{"formula": "Co", "sg": "Fm3̄m, no. 225", "case": "step running along the [010] direction on the (100) facet, obtained from the unreconstructed stepped (301) surface with single-layer steps and 5.2 Å terraces", "xc": "LDA on rescaled PBEsol geometries", "remark": "the same calculation in r2SCAN+rVV10 missed its lab check", "step energy per repeat unit along the edge [meV]": 414, "step energy per unit length [meV/Å]": 120.7}